Calculated properties

| Formula | Symmetry | Case | Method | Result |
|---|---|---|---|---|
| NbIrZn | Cmcm | - | r²SCAN | ΔHf -0.48 eV atom⁻¹ |
| Al3PAs2 | P3m1, No. 156 | biaxially strained by +2.4% in the (0001) plane | DD-r²SCANH | computed minimum direct band gap 2.794 eV |